BaPtSb (space group P63/mmc) by r²SCAN -> heat of formation -1.09 eV per atom
Nb5Tl2Te2 (space group P4/mmm) by GGA-PBEsol -> heat of formation -0.17 eV per atom
stannite Cu2HgSnTe4 by r²SCAN+rVV10 -> heat of formation -0.16 eV per atom
ZnSc5GaAl4O16 (space group P2/m) by r²SCAN -> heat of formation -3.31 eV per atom
La3Fe2Sb6 (space group P2/c) by r²SCAN -> heat of formation -0.81 eV per atom
CsBaTi5NbBi4Sb4 (space group Fmm2) by r²SCAN+rVV10 -> heat of formation -0.56 eV per atom
Er8BeAl7O24 (space group P1) by r²SCAN0 -> heat of formation -3.64 eV per atom
WMo2Te6 (space group Cmcm) by r²SCAN+rVV10 -> heat of formation -0.23 eV per atom
ScAl7O12 (space group R3) by r²SCAN -> heat of formation -3.34 eV per atom
EuAg12Cd5Sn5SiTe12Se12 (space group C2) by r²SCAN+rVV10 -> heat of formation -0.34 eV per atom
Pd2GaO6 (space group P4_2/mnm) by r²SCAN -> heat of formation -0.80 eV per atom
InTaF6 (space group Ia-3) by r²SCAN -> heat of formation -3.13 eV per atom